{"formula": "the reaction CH3CH2CH2CH3* → CH3CH2CH2CH2* + H* on Ir(111)", "xc": "harmonic transition-state theory on rev-vdW-DF2", "remark": "this method missed its lab check on barriers", "200 °C forward rate constant, log10(k/s⁻¹)": 7.0, "300 °C forward rate constant, log10(k/s⁻¹)": 7.9, "400 °C forward rate constant, log10(k/s⁻¹)": 8.5, "log10 of the reverse rate constant in s⁻¹ at 300 °C, per site at unit coverages": 6.8, "log10 of the reaction probability per incident gas molecule at 300 °C": -3.3}
{"formula": "outward diffusion of C at the Ta(110) surface", "case": "1.6 C atoms/nm², from its most stable site 2.15 to 4.3 Å deep to that up to 2.15 Å deep", "xc": "RPBE on rescaled rev-vdW-DF2 geometries", "overall classical barrier height (ZPE excluded) [eV]": 1.91}
{"formula": "thermal ALD of NiSi on Ni/Si-terminated NiSi(111) from NiCp2, then Si2H6", "case": "doses: 10 Pa for 2 s then 100 Pa for 10 s, with 5 s purges", "xc": "a mean-field microkinetic model on optB88-vdW//rev-vdW-DF2 (worse than guessing on published processes)", "remark": "this model missed its lab check; the model has no sink for the precursor's carbon, so any that stays limits growth; no growth of NiSi, with solid SiC favoured; that may be false, as this functional puts deposition too far uphill", "net Ni deposition per ALD cycle at 100 °C [atoms/nm²]": 0.00, "net Si deposition per ALD cycle at 100 °C [atoms/nm²]": 0.00, "net Ni deposition per ALD cycle at 200 °C [atoms/nm²]": 0.00, "net Si deposition per ALD cycle at 200 °C [atoms/nm²]": 0.00, "net Ni deposition per ALD cycle at 300 °C [atoms/nm²]": 0.00, "net Si deposition per ALD cycle at 300 °C [atoms/nm²]": 0.00}
{"formula": "amorphous In-Ga-Zn oxide (In:Ga:Zn = 2:2:1)", "case": "O atom (bonded to 2 In, 1 Ga and 1 Zn at 1.87 to 2.61 Å), defect-free, quenched sample 8", "xc": "r²SCAN", "remark": "such values missed their lab check; a learned potential made the glass", "¹⁷O quadrupole coupling constant (C_Q) [MHz]": -2.76, "EFG tensor asymmetry": 0.66}
{"formula": "unimolecular gas-phase decomposition of CoH(CO)3 to CoH(CO)2 + CO", "xc": "r2SCAN-D4//ωB97X-D3(BJ)", "remark": "not checked against measurements; the double hybrid and the other functionals disagree", "BDE(0 K) [eV]": 1.92}
{"formula": "SiHCl3 + (CH3)2NNH2 → SiHCl2NHN(CH3)2 + HCl (gas-phase protonolysis)", "xc": "r2SCAN-D4//ωB97X-D3(BJ)", "ΔH of reaction at 298 K [kJ/mol]": 16.8}
{"formula": "amorphous indium-zinc oxide (1:1 In:Zn)", "case": "Zn atom (bonded to 4 O; 2.59 Å from the defect) at interstitial H (charge -1; as H on metal; nearest metals In at 1.8 Å, Zn at 2.3 Å, Zn at 2.6 Å, Zn at 2.7 Å and In at 3.2 Å)", "xc": "HSE06 on r2SCAN geometries", "remark": "such values missed their lab check; a learned potential made the glass; usually not the lowest form at this charge", "C_Q(⁶⁷Zn) [MHz]": -21.1}
{"formula": "clean AlN(10-10)", "case": "F atom (bonded to Al of the surface; F-surface Al 1.66 Å) of reacted NF3 (split into N (on N) and 3 × F (on Al)), coverage 1.08 per nm²", "xc": "r2SCAN+rVV10", "remark": "other products may be lower", "height z (z = 0 at the top heavy atom of the adsorbate-free surface) [Å]": 1.7}
{"formula": "gaseous BiF2", "case": "name: bismuth difluoride", "xc": "r2SCAN-D4//ωB97X-D3(BJ)", "remark": "not checked against measurements; a ground state's spin is unsure", "adiabatic electron affinity (AEA) [eV]": 1.77, "anion VDE [eV]": 2.85}
{"formula": "C", "sg": "Fd-3m, cubic", "case": "in compression along [100], other stresses relaxed", "xc": "r²SCAN", "lateral strain normal to both the load axis and [010] at 24% axial compression [%]": 7.3, "lateral strain normal to both the load axis and [010] at 26% axial compression [%]": 8.6, "lateral strain normal to both the load axis and [010] at 28% axial compression [%]": 10.0, "lateral strain normal to both the load axis and [010] at 30% axial compression [%]": 11.5}
{"formula": "Si dangling bond (backed by two O and one Ge) with added Cl near the interface of SiO2 on Ge(001)", "case": "1.1 Å into the amorphous SiO2 from interface 2", "xc": "HISS", "remark": "one site in one model; a nearby site is lower; a lower state of another sort isn't counted; the site was built around H, so may be tight; a lower structure may be missing; not checked against measurements", "binding energy of Cl relative to a free Cl atom (positive if bound), charge state 0 before and after binding [eV]": 4.41}
{"formula": "adsorbate-free Cu(111)", "case": "reaction MoO2Cl* → MoO2* + Cl* (further dissociation; following MoO2Cl2 → MoO2Cl* + Cl*; the grafted Mo is bonded to three Cu of the surface), 0.88 nm² cell", "xc": "r2SCAN+rVV10", "change in activation barrier due to zero-point energy [eV]": -0.03, "zero-point energy correction to the reaction energy [eV]": -0.02}